| Crystal | Space group | Case | Method | Mean in-plane tensile surface stress [N/m] |
|---|---|---|---|---|
| hexagonal YNb₆Sn₆ (10-11) surface | P6/mmm | terminated by 2 Sn, with 3 Nb beneath | r²SCAN | 2.1 |